Task: estimate the LDA on r2SCAN geometries result for glide on (10-10) with slip vector 1/3[-12-10] in indium nitride (space group P63mc) (between atomic planes 2.05 Å apart) (remark: not checked against measurements).
Answer: unstable stacking fault energy (relaxed only along the normal) 1480 mJ/m²

Q: What does HSE06 on r2SCAN geometries give for slip by 1/2[1-10] on (110) in InP (space group F-43m) (remark: not checked against measurements)?
A: The unstable stacking fault energy (relaxed only along the normal) is 1298 mJ/m².

Task: estimate the PBEsol on r2SCAN geometries result for glide on (001) with slip vector 1/2[110] in silicon (space group Fd-3m) (between atomic planes 1.36 Å apart) (remark: not checked against measurements).
Answer: unstable stacking fault energy (relaxed only along the normal) 2453 mJ/m²

Task: estimate the HSE06 on r2SCAN geometries result for slip by 1/2[1-10] on (111) in SiC (space group F-43m) (in the shuffle set, under 2% compressive biaxial strain in the plane) (remark: not checked against measurements).
Answer: unstable stacking fault energy (also relaxed sideways) 3705 mJ/m²

Task: estimate the DFT (r2SCAN) result for glide on (111) with slip vector 1/6[11-2] in gallium arsenide (space group F-43m) (in the glide set, with 10×10²⁰ free holes per cm³) (remark: not checked against measurements).
Answer: unstable stacking fault energy (relaxed only along the normal) 1062 mJ/m², fraction of the slip at the energy's maximum (relaxed only along the normal) 0.5, greatest restoring stress (relaxed only along the normal) 14.97 GPa and fault energy after the whole slip (relaxed only along the normal) 50.4 mJ/m²

Q: What does LDA on r2SCAN geometries give for slip by 1/2[1-10] on (111) in ZnTe (space group F-43m) (in the shuffle set, under 3% tensile strain along the plane's normal, counting the work against that constant stress) (remark: not checked against measurements)?
A: The unstable stacking fault energy (relaxed only along the normal) is 762 mJ/m².

Q: What does RPBE on r2SCAN geometries give for glide on (001) with slip vector 1/2[110] in titanium carbide (space group Fm-3m) (remark: not checked against measurements)?
A: The unstable stacking fault energy (relaxed only along the normal) is 2800 mJ/m².

Task: estimate the PBEsol on r2SCAN geometries result for glide on (111) with slip vector 1/2[1-10] in indium arsenide (space group F-43m) (in the shuffle set, with 10×10²⁰ free electrons per cm³) (remark: not checked against measurements).
Answer: unstable stacking fault energy (also relaxed sideways) 460 mJ/m²

Task: estimate the DFT (r2SCAN) result for slip by 1/3[-12-10] on (10-10) in Ru (space group P63/mmc) (under 2% tensile biaxial strain in the plane) (remark: not checked against measurements).
Answer: unstable stacking fault energy (relaxed only along the normal) 1305 mJ/m², fraction of the slip at the energy's maximum (relaxed only along the normal) 0.45 and greatest restoring stress (relaxed only along the normal) 18.33 GPa

Q: What does LDA on r2SCAN geometries give for [0001](01-10) slip in titanium disilicide (space group P6222) (between atomic planes 0.66 Å apart) (remark: not checked against measurements)?
A: The unstable stacking fault energy (relaxed only along the normal) is 2795 mJ/m².

Q: What does RPBE on r2SCAN geometries give for glide on (0001) with slip vector 1/3[1-100] in rhenium (space group P63/mmc) (under 2% tensile biaxial strain in the plane) (remark: not checked against measurements)?
A: The unstable stacking fault energy (relaxed only along the normal) is 596 mJ/m² and the fault energy after the whole slip (relaxed only along the normal) is 198 mJ/m².

Task: estimate the DFT (r2SCAN) result for [001](110) slip in nickel monoaluminide (space group Pm-3m) (under 2% tensile biaxial strain in the plane) (remark: not checked against measurements).
Answer: unstable stacking fault energy (relaxed only along the normal) 1458 mJ/m², fraction of the slip at the energy's maximum (relaxed only along the normal) 0.5 and greatest restoring stress (relaxed only along the normal) 16.28 GPa

Q: What does HSE06 on r2SCAN geometries give for glide on (111) with slip vector 1/6[11-2] in boron arsenide (space group F-43m) (in the glide set, with 10×10²⁰ free holes per cm³) (remark: not checked against measurements)?
A: The unstable stacking fault energy (relaxed only along the normal) is 2176 mJ/m² and the fault energy after the whole slip (relaxed only along the normal) is 49.9 mJ/m².

Q: What does PBEsol on r2SCAN geometries give for slip by 1/2[1-10] on (111) in BeSe (space group F-43m) (in the shuffle set) (remark: not checked against measurements)?
A: The unstable stacking fault energy (also relaxed sideways) is 1213 mJ/m².

Q: What does DFT (r2SCAN) give for glide on (111) with slip vector 1/6[11-2] in indium antimonide (space group F-43m) (in the glide set, under 2% tensile biaxial strain in the plane) (remark: not checked against measurements)?
A: The unstable stacking fault energy (relaxed only along the normal) is 840 mJ/m², the fraction of the slip at the energy's maximum (relaxed only along the normal) is 0.5, the greatest restoring stress (relaxed only along the normal) is 10.07 GPa and the fault energy after the whole slip (relaxed only along the normal) is 40.4 mJ/m².

Q: What does PBEsol on r2SCAN geometries give for glide on (110) with slip vector 1/2[1-11] in molybdenum (space group Im-3m) (under 3% tensile strain along the plane's normal, counting the work against that constant stress) (remark: not checked against measurements)?
A: The unstable stacking fault energy (relaxed only along the normal) is 1265 mJ/m².

Q: What does DFT (r2SCAN) give for glide on (110) with slip vector 1/2[1-10] in titanium nitride (space group Fm-3m) (under 3% tensile strain along the plane's normal, counting the work against that constant stress) (remark: not checked against measurements)?
A: The unstable stacking fault energy (relaxed only along the normal) is 931 mJ/m², the fraction of the slip at the energy's maximum (relaxed only along the normal) is 0.33 and the greatest restoring stress (relaxed only along the normal) is 17.97 GPa.

Task: estimate the DFT (r2SCAN) result for [001](110) slip in cobalt aluminide (space group Pm-3m) (under 3% compressive strain along the plane's normal, counting the work against that constant stress) (remark: not checked against measurements).
Answer: unstable stacking fault energy (relaxed only along the normal) 2657 mJ/m², fraction of the slip at the energy's maximum (relaxed only along the normal) 0.5 and greatest restoring stress (relaxed only along the normal) 29.54 GPa

Q: What does DFT (r2SCAN) give for glide on (112) with slip vector 1/2[11-1] in tantalum (space group Im-3m) (remark: not checked against measurements)?
A: The unstable stacking fault energy (relaxed only along the normal) is 894 mJ/m², the fraction of the slip at the energy's maximum (relaxed only along the normal) is 0.47 and the greatest restoring stress (relaxed only along the normal) is 12.05 GPa.

Q: What does LDA on r2SCAN geometries give for glide on (10-11) with slip vector 1/3[-12-10] in beryllium (space group P63/mmc) (remark: not checked against measurements)?
A: The unstable stacking fault energy (also relaxed sideways) is 1739 mJ/m².

Task: estimate the PBEsol on r2SCAN geometries result for glide on (0001) with slip vector 1/3[1-100] in osmium (space group P63/mmc) (under 2% compressive biaxial strain in the plane) (remark: not checked against measurements).
Answer: unstable stacking fault energy (relaxed only along the normal) 1310 mJ/m² and fault energy after the whole slip (relaxed only along the normal) 697 mJ/m²

Task: estimate the PBEsol on r2SCAN geometries result for glide on (111) with slip vector 1/2[1-10] in boron nitride (space group F-43m) (in the shuffle set, with 2×10²⁰ free holes per cm³) (remark: not checked against measurements).
Answer: unstable stacking fault energy (also relaxed sideways) 6562 mJ/m²

Task: estimate the DFT (r2SCAN) result for glide on (0001) with slip vector 1/3[2-1-10] in zinc (space group P63/mmc) (remark: not checked against measurements).
Answer: unstable stacking fault energy (also relaxed sideways) 160 mJ/m² and fraction of the slip at the energy's maximum (also relaxed sideways) 0.68

Q: What does RPBE on r2SCAN geometries give for glide on (110) with slip vector 1/2[1-11] in rhodium aluminide (space group Pm-3m) (under 2% tensile biaxial strain in the plane) (remark: not checked against measurements; the energy rises all the way to the end)?
A: The unstable stacking fault energy (relaxed only along the normal) is 1248 mJ/m².